1. crystalline InGaZnO4 (R3m) containing 4.9×10²⁰ cm⁻³ of substitutional Zr on 4% of the Zn positions, crystalline, separate Ga and Zn layers, periodic dopants (q = 0), undoped r2SCAN cell, w/o SOC: LAK on r2SCAN geometries (remark: not checked against measurements) average energy of the resonant Zr d level in the conduction band (VBM = 0) 4.69 eV, bottom of the Zr d level in the conduction band, measured from the valence band maximum 4.58 eV, energy above the valence band edge of the top of the Zr d level in the conduction band 4.76 eV, fractional occupancy f of the Zr d resonance in the conduction band 0.0 %, proportion of the zirconium d level in the conduction band residing on zirconium 57 %